formula	space group	method	result	experimental value
pyrochlore Ti<sub>2</sub>Lu<sub>2</sub>O<sub>7</sub>	-	DFT (PBEsol)	ρ<sub>calc</sub> 7.490 g/cm³; mean NN distance 2.002 Å; a 9.963 Å; Ti-site bond length averaged over the 6 nearest neighbours 1.944 Å	density 7290 kg/m³, a = 10.026 Å (X-ray diffraction)
orthorhombic Sn<sub>2</sub>SSe	Amm2	rev-vdW-DF2	ρ<sub>calc</sub> 5.679 g/cm³; mean NN distance 2.670 Å; a 4.195 Å; b lattice parameter 4.185 Å; unit cell dimension c 11.61 Å; Sn-site bond length averaged over the 5 nearest neighbours 2.911 Å	-
tetragonal Ga<sub>2</sub>CdPdBa	P4/nmm	DFT (PBEsol)	ρ<sub>calc</sub> 7.335 g/cm³; mean NN distance 2.788 Å; a 4.533 Å; unit cell dimension c 10.92 Å; Ba-site bond length averaged over the 17 nearest neighbours 3.520 Å	-
rhombohedral GeSi<sub>4</sub>C<sub>5</sub>	R3m	DFT (PBE)	ρ<sub>calc</sub> 3.756 g/cm³; mean NN distance 1.904 Å; a 3.126 Å; unit cell dimension c 38.41 Å; Ge-site bond length averaged over the 4 nearest neighbours 1.956 Å	-
orthorhombic Ti<sub>2</sub>TaZrSi<sub>4</sub>	Pmmm	DFT (PBEsol)	ρ<sub>calc</sub> 6.480 g/cm³; mean NN distance 2.596 Å; a 3.649 Å; b lattice parameter 4.471 Å; unit cell dimension c 7.545 Å; Ta-site bond length averaged over the 12 nearest neighbours 2.848 Å	-
hexagonal HfSiO<sub>4</sub>	P-6m2	DFT (r2SCAN)	ρ<sub>calc</sub> 3.267 g/cm³; mean NN distance 1.694 Å; a 5.809 Å; unit cell dimension c 9.411 Å; Hf-site bond length averaged over the 4 nearest neighbours 1.933 Å	HfSiO4 (hafnon, zircon type, I41/amd): density 7 g/cm³
fluorite-type GeO<sub>2</sub>	-	DFT (PBEsol)	ρ<sub>calc</sub> 6.379 g/cm³; mean NN distance 2.068 Å; a 4.776 Å; d<sub>min</sub>(Ge–any atom) 2.068 Å	GeO2 (phase not stated): density 4.228 g/cm³ (298 K)
Ga4Sb3As	P-43m	DFT (PBEsol)	ρ<sub>calc</sub> 5.517 g/cm³; mean NN distance 2.554 Å; a 6.004 Å; Ga-site bond length averaged over the 4 nearest neighbours 2.601 Å	-